According to LAK on r²SCAN geometries, an In atom (bonded to 5 O; 2.29 Å from the defect) at an O vacancy (charge +2; the missing O was bonded to 4 In; nearest metals In at 2.2 Å, In at 2.3 Å, In at 2.3 Å, In at 2.5 Å and In at 3.6 Å) in non-crystalline In-Ga oxide of metal composition In:Ga = 2:1 (remark: such values missed their lab check, which had only other elements; a learned potential made the glass) has a quadrupole coupling C_Q of ¹¹⁵In of 106 MHz.

At the HSE06 on r²SCAN geometries level, an In atom (bonded to 5 O and 1 H; to 6 O without the defect; 2.26 Å from the defect) at an O vacancy holding one H (charge -1; as H on metal; the missing O was bonded to 3 In and 1 Zn; nearest metals In at 1.8 Å, In at 2.3 Å, Zn at 2.7 Å, In at 3.7 Å and In at 3.8 Å) in amorphous In-Zn oxide (In:Zn = 2:1) (remark: such values missed their lab check, which had only other elements; a learned potential made the glass; it may ionize in a larger cell; metals trap two of the electrons, and in HSE06 such forms are almost never as stable as charge +1) shows a quadrupole coupling C_Q of ¹¹⁵In of 251 MHz.

At the HSE06 on r²SCAN geometries level, an In atom (bonded to 5 O; 3.87 Å from the defect) at interstitial H (charge -1; as H on metal; nearest metals In at 1.8 Å, In at 1.9 Å, In at 2.1 Å, Zn at 3.1 Å and In at 3.4 Å) in non-crystalline In-Zn oxide of metal composition In:Zn = 5:1 (remark: such values missed their lab check, which had only other elements; a learned potential made the glass; the structure isn't a minimum in HSE06; usually not the lowest form at this charge) shows a quadrupole coupling C_Q of ¹¹⁵In of 331 MHz.